Calculated properties

orthorhombic SnGeS2 in No. 26, 2D sheet, 3 monolayers by HSE06@PBE (remark: doubtful) -> conduction band minimum below the vacuum level 2.99 eV
rutile-type SiO2 (100), d_slab = 10.5 Å by HSEsol -> conduction band minimum below the vacuum level 3.43 eV [observed: SiO2 (phase not stated): electron affinity = 0.9 eV]
ZnBi in Pbca, (001) surface, 4.1 Å film by PBE -> conduction band minimum below the vacuum level 2.95 eV
wurtzite InSb (11-20), d_slab = 11.4 Å by LDA -> conduction band minimum below the vacuum level 4.08 eV [observed: InSb (phase not stated): electron affinity = 4.59 eV (77 K)]